Calculated properties

At the vdW-DF-C09 level, monoclinic Ni<sub>8</sub>PtCo<sub>2</sub> (001) (C2/m) (16.1 Å film) shows a density of states within about 0.2 eV of the Fermi energy of 1.273 states/eV per atom, a spin polarization near the Fermi level of -74.07 % and a maximum site-projected spin moment of 1.966 μ_B. At the WC level, the (100) surface of La3Cu (Pnma) (3.5 Å film) (remark: doubtful: it includes the strain energy of another functional's geometry) shows an E<sub>surf</sub> of 1.3 J/m2.